First-principles data

Task: estimate the SevenNet-0 (machine-learned potential) result for TaAg4 (space group I4/m).
Answer: single-crystal elastic constant C44 33.77 GPa, ν_VRH 0.417, polycrystalline longitudinal elastic wave velocity vl 3.468 km/s, speed of sound (shear waves, polycrystal) 1.311 km/s and Debye temperature ΘD from the average sound velocity 169.3 K

Q: What does r2SCAN meta-GGA give for a Pd atom occupying a Ru lattice site in tetragonal CeRuSi3 (space group I4mm) (on 1 of 5 sublattice sites)?
A: The substitution energy E_sub is 0.26 eV.

Q: What does DFT-LDA give for a 2D slab of monoclinic SbGaTe3 (space group P2_1/m) (1L)?
A: The ionization potential (IP) is 5.01 eV.

Q: What does DFT (PBEsol) give for tetragonal silver zinc phosphate (space group I-4)?
A: The compression modulus is 81 GPa.

Task: estimate the DFT (PBEsol) result for tetragonal Ru3GeSi2 (space group P4/mmm).
Answer: softest optical mode frequency at q = 0 (negative if unstable) 94.68 cm⁻¹

Task: estimate the revPBE0 result for tilasite (CaMgAsO4F).
Answer: theoretical width of the largest electronic gap close to EF 7.197 eV and theoretical energy gap between occupied and unoccupied states 7.197 eV

Q: What does r2SCAN meta-GGA give for tetragonal V7WMo4Pd4 (space group I4mm)?
A: The volume is 14.4 Å³/atom.

Q: What does DFT (PBEsol) give for tetragonal FeCo3 (space group I4/mmm)?
A: The ΔEf is 0.03 eV/atom.

Q: What does DFT (PBEsol) give for a (11-20)-oriented slab of FrLuSe2 (around 8 Å in thickness, indices relative to the ordered structure's axes, outermost Fr exchanged for Tl)?
A: The average distance from each atom to its closest neighbor is 2.856 Å, the thickness excluding van der Waals radii is 6.369 Å and the separation between a replacement atom and the closest atom in the rest of the thin film is 3.348 Å.

Task: estimate the SOGGA result for a (110) film of Ni2AgSi (about 8 Å thick (on the ordered crystal's own axes)).
Answer: electronic DOS in a window of about ±0.2 eV centered on the Fermi energy 0.491 states/eV per atom

Task: estimate the DFT (PBEsol) result for the (001) facet of cubic calcium nitride hydride (space group Fd-3m) (d_slab = 12.5 Å).
Answer: conduction band minimum below the vacuum level 1.48 eV

Task: estimate the r2SCAN meta-GGA result for the (0001) facet of hexagonal GdCd3 (space group P6_3/mmc) (d_slab = 4.9 Å) (remark: doubtful: it includes the strain energy of another functional's geometry).
Answer: surface energy 0.82 J/m^2

Task: estimate the r2SCAN+rVV10 result for the (11-20) facet of rhombohedral Sc4IrCoNi2 (space group R-3m) (d_slab = 4.4 Å).
Answer: electronic DOS in a window of about ±0.2 eV centered on the Fermi energy 0.766 states/eV per atom

Task: estimate the HSE06 hybrid DFT result for a neutral missing Ni atom (site 3 of 3) in orthorhombic PtNi6AgAl8 (space group Cmmm) (32-site supercell).
Answer: electronic DOS in a window of about ±0.4 eV centered on the Fermi energy 0.275 states/eV per atom

Q: What does r2SCAN meta-GGA give for a Ga atom occupying a Si lattice site in tetragonal ZrNi2Si2 (space group I4/mmm) (Ga doping level: 5.56%)?
A: The electronic DOS in a window of about ±0.4 eV centered on the Fermi energy is 0.584 states/eV per atom.

Task: estimate the DFT (PBEsol) result for Pt substituting for Ru in NbRuCoAg (space group Pmmm) (12.5% Pt).
Answer: electronic DOS in a window of about ±0.4 eV centered on the Fermi energy 0.701 states/eV per atom, net spin magnetisation per cell 4.22 Bohr magnetons and maximum local spin moment 0.644 Bohr magnetons